First-principles data

gas-phase abstraction Mo(PhEt)2 + CH3 → Mo(cyclo[C(CH2CH2)CHCHCHCHCH])(PhEt) + CH4, PhEt: ethylbenzene | transition-state theory with Eckart tunneling on ωB97M-V//ωB97X-D3(BJ) (remark: not checked against measurements) | log10 per-collision reaction probability (HPL, 100 °C): -9.9 | log10 per-collision reaction probability (HPL, 200 °C): -8.8 | log10 per-collision reaction probability (HPL, 300 °C): -7.9 | log10 per-collision reaction probability (HPL, 400 °C): -7.3
gas-phase reaction SiBr3OH + H2O → SiBr2(OH)2 + HBr | transition-state theory with Eckart tunneling on ωB97M-V//ωB97X-D3(BJ) (remark: this method missed its lab check on rates; part of the path wasn't followed, so the barrier may be higher) | log10 per-collision reaction probability (HPL, 100 °C): -13.0 | log10 per-collision reaction probability (HPL, 200 °C): -11.4 | log10 per-collision reaction probability (HPL, 300 °C): -10.3 | log10 per-collision reaction probability (HPL, 400 °C): -9.5